Computed values

compound & system & functional & remark & result \\
\hline
ZnF$_2$ (110) with one ZnF$_2$ unit added & reaction Zn* + 2 F* + PMe3(g) → ZnF2(PMe3)(g) at the added Zn atom (originally bonded to 5 F), 1.65 nm² cell & r²SCAN+rVV10 & not checked against measurements & ΔE$_{overall}$ per atom removed 1.43 eV \\
Mo growth on the Mo(110) surface by thermal ALD with HMoCp(CO)3/H$_2$O cycles & doses: 10 Pa for 2 s then 100 Pa for 10 s, with 5 s purges & a mean-field microkinetic model on rev-vdW-DF2 (worse than guessing on published processes) & this model missed its lab check; the model has no sink for the precursor's carbon, so any that stays limits growth; saturation is unsure, as dense layers rebuild the surface; no growth of Mo, with solid C favoured; that may be false, as this functional puts deposition too far uphill & net Mo deposition per ALD cycle at 300 °C 0.069 atoms/nm² \\
clean Pd(111) & O atom (bonded to H and C; donating an H bond to O) of intact adsorbed hexafluoroacetylacetone (enol), coverage 0.95 per nm² & r²SCAN ΔSCF on r²SCAN+rVV10 geometries & not checked against measurements & core-level O 1s binding-energy shift (relative to O bonded to H and C in gaseous Hhfac, after adding the adsorbate-free surface's work function) -2.97 eV; initial-state part of the O 1s shift (relative to O bonded to H and C in gaseous Hhfac, after adding the adsorbate-free surface's work function) -0.26 eV; final-state (screening) part of the O 1s shift (relative to O bonded to H and C in gaseous Hhfac, after adding the adsorbate-free surface's work function) -2.71 eV \\
the reaction SiFI3* → SiI3* + F* on Mo/Si-terminated tetragonal MoSi2(110) & - & RPBE//rev-vdW-DF2 & not checked against measurements & surface reaction energy ΔE, each adsorbate in its own cell 0.12 eV \\